First-principles data

## SrNi<sub>2</sub>Ge<sub>2</sub> (I4/mmm, tetragonal)
r²SCAN results
percentage change in lattice constant a for a volume change of 1%: 0.23
percentage change in lattice constant c for a volume change of 1%: 0.54